Calculated properties

formula	system	functional	remark	result
the gas-phase dissociative ionization e⁻ + TaCl3(NMe2) → TaCl2(NMe2)⁺ + Cl + 2 e⁻	-	ωB97M-V//ωB97X-D3(BJ)	not checked against measurements	thermodynamic threshold (T = 0 K) 11.12 eV
amorphous In2O3	O atom (bonded to 3 In at 2.02 to 2.16 Å), defect-free, quenched sample 1	r²SCAN with semicore states	such values missed their lab check; a learned potential made the glass	¹⁷O quadrupole coupling C_Q (eQV_zz/h) 4.57 MHz
In-doped polar orthorhombic ZrO2 (Pca2₁) with In on 12.5% of cation sites and charge-compensating vacancies on 3.12% of O sites	stress-free, one quasi-random Zr28In4O62 cell	LDA	not checked against measurements	calculated Eg (counting any defect levels) 3.35 eV
gaseous HfF(OH)2	name: fluorodihydroxohafnium	ωB97X-D3(BJ)	-	energy of zero-point vibrations 0.717 eV; lowest harmonic frequency 46 cm⁻¹; highest harmonic vibrational frequency 4030 cm⁻¹
amorphous InGaZnO4	O atom (neighbours Zn at 1.97 Å (which has 4 O), Zn at 2.04 Å (3 O), Zn at 2.07 Å (4 O), In at 2.13 Å (5 O); 2.78 Å from the defect) at an O vacancy (charge 0; the missing O was bonded to 1 Ga and 2 Zn; nearest metals Zn at 1.6 Å, Ga at 1.7 Å, Zn at 1.8 Å, Zn at 2.7 Å and Zn at 3.3 Å)	r2SCAN	not checked against measurements; a learned potential made the glass; with the core hole its sign may differ	O 1s XPS binding energy shift (initial-state approximation) referenced to the mean of all O sites in the defect-free film 0.60 eV; initial-state O 1s core-level binding energy shift relative to the same atom in the defect-free structure 0.28 eV
silicon (111) surface, initially bare with a (2×2) adatom and rest-atom structure, with 7.8 × 10¹⁴ H atoms/cm² adsorbed	1.53 nm² cell	r²SCAN+rVV10	a rebuilt layer, which a real surface needn't reach	no. of broken back bonds (whole cell) 10
amorphous InGaZnO_x (In/Ga/Zn molar ratio 5/1/6)	H atom (neighbours Ga at 1.67 Å (which has 3 O), In at 1.83 Å (5 O); nearest O at 2.29 and 2.63 Å) at an O vacancy holding one H (charge -1; as H on metal; the missing O was bonded to 1 In, 1 Ga and 2 Zn; nearest metals Zn at 1.9 Å, Ga at 1.9 Å, In at 2.2 Å, Zn at 2.3 Å and Zn at 3.4 Å)	r2SCAN	such values missed their lab check, which had only other elements; a learned potential made the glass; it may ionize in a larger cell; metals trap two of the electrons, and in HSE06 such forms are almost never as stable as charge +1	²H QCC (C_Q) 0.086 MHz; EFG asymmetry parameter η 0.19
dissociation of adsorbed BCl3 into adsorbed BCl2 and Cl on Mo(110)	-	optB88-vdW//rev-vdW-DF2	the same calculation in rev-vdW-DF2 missed its lab check	forward barrier Ea,fwd, referenced to the adsorbed reactant 0.07 eV; apparent activation energy relative to the gas-phase reactant -2.03 eV